DFT results

HSE06 predicts that LaYNb2O8 (space group I-4, No. 82) has a mass density of 5.678 g cm⁻³, a mean nearest-neighbour distance of 1.952 Å, a cell parameter a of 5.294 Å, a lattice parameter c of 11.30 Å and an avg. NN distance at the Y site (8 neighbors) of 2.392 Å.